amorphous Ta2O5 with 4.7 OH groups/nm², C atom (in C4H12HfN2; bonded to 3 H and N; one of 4 alike) of the adsorbed product of the step O-H* + O-Hf(NMe2)3* → (O)2Hf(NMe2)2* + HNMe2 (earlier: Hf(NMe2)4 binds at O-H and loses NMe2 as HNMe2), adsorbed at an areal density of 0.79/nm²; HSE06 ΔSCF on r²SCAN+rVV10 geometries (remark: not checked against measurements; one small patch, and a learned potential made the glass; the surface is metastable, as it has a lower form; the product may have lower forms); core-level C 1s binding-energy shift (relative to C bonded to 3 H and N in gaseous Hf(NMe2)4, a mean over 8 such atoms): -0.35 eV
an N vacancy near the interface of h-BN on monolayer WSe2, 5.1 Å into the h-BN from interface 1, at a site bonded to 3 B; HSE06+D3(BJ) (remark: one site in one model; includes a wider rearrangement of the stack; this method missed its lab check); transition level above valence band of monolayer WSe2 (+1/0): 1.72 eV; transition level below conduction band of monolayer WSe2 (+1/0): 0.03 eV; transition level above valence band of h-BN (+1/0): 3.23 eV; transition level below conduction band of h-BN (+1/0): 2.30 eV
PH3 on hydroxylated monoclinic ZrO2(001) with 7.5 bridging OH per nm², associative (non-dissociative) adsorption at 0.93 nm⁻²; rev-vdW-DF2//r²SCAN+rVV10 (remark: not checked against measurements); adsorption energy (negative if bound): -0.44 eV
α-Al2O3 [R-3c, No. 167], C_O-V_O associate, total spin moment of 1 μB in the +1 charge state and 0 μB in the 0 charge state, with a metastable structure in the +1 charge state; HSE06 (remark: such values missed their lab check); relaxation energy (charge +1, from the geometry of charge 0): 1.28 eV; Huang Rhys factor (charge +1, from the geometry of charge 0): 19; effective phonon energy (charge +1, along the +1/0 configuration coordinate): 58 meV; relaxation energy (charge 0, from the geometry of charge +1): 1.25 eV; Huang Rhys factor (charge 0, from the geometry of charge +1): 19; effective phonon energy (charge 0, along the +1/0 configuration coordinate): 57 meV
cleavage of the Si–N bond of the silicon nitride cluster model Si(NH2)3-NH2 by H3PO4 in aqueous solution, 6 additional explicit water molecules, 1 M etchant, associative mechanism; r²SCAN-D4/SMD//B3LYP-D4 (remark: this method missed its lab check; ωB97M-V's Si-N barriers are far below those from measured etch rates); Gibbs energy barrier at 25 °C (largest rise from the reactants or any minimum reached first): 47.0 kJ/mol; log10 of the Eyring rate per bond in s⁻¹ (25 °C, 1 mol/L of etchant): 4.6
anatase TiO2 (I41/amd) with a 1.56% Sb fraction on the Ti sublattice (4.6×10²⁰ cm⁻³), non-SOC calculation, ordered array of neutral impurities, host at its undoped r2SCAN lattice constants; LAK on r²SCAN geometries (remark: not checked against measurements); Fermi level above the conduction band edge (undoped host with as many electrons in jellium): 0.206 eV
gaseous GaF3(OMe2), name: (dimethyl ether)trifluorogallium; binary-encounter-Bethe (BEB) theory on G0W0 levels//ωB97X-D3(BJ) (remark: not checked against measurements); electron-impact ionization rate coefficient (Maxwellian electrons, kT = 2 eV): 6.1e-17 m³/s; electron-impact ionization rate coefficient (Maxwellian electrons, kT = 3 eV): 8.8e-16 m³/s; electron-impact ionization rate coefficient (Maxwellian electrons, kT = 5 eV): 8.8e-15 m³/s; electron-impact ionization rate coefficient (Maxwellian electrons, kT = 10 eV): 6.4e-14 m³/s
free-standing (001) slab of polar orthorhombic (Pca21) ZrO2 with 6 cation layers, polar axis along c, 1×2 supercell (53 Å²) with 2 OH⁻ adsorbed on the positive surface and 2 H⁺ on the negative surface, 1 Ca substituting for Zr and 1 oxygen vacancy, dopants in the outermost cation layer of the negative polar surface; r²SCAN+rVV10 (remark: not checked against measurements; includes a lasting rearrangement of the host; sensitive to the arrangement of H; the k-mesh can miss a band edge); ionisation energy (polarization's positive face): 6.56 eV; ionisation energy (polarization's negative face): 6.54 eV; electron affinity (polarization's positive face): 2.66 eV; electron affinity (polarization's negative face): 2.64 eV; calculated band gap (counting any surface states): 3.90 eV